Simulation summary

According to HSE06, a pair made of a niobium-on-zirconium substitution and a lanthanum-on-zirconium substitution in baddeleyite (zirconia) (ground-state configuration in each charge state) (remark: the pair may not be bound; the supercell may bias an open shell's anisotropy; it may have changed its form; not checked against measurements) has a strain-induced shift in formation energy under -2% in-plane biaxial strain on (001), q = -2, E_F = E_VBM of 613 meV.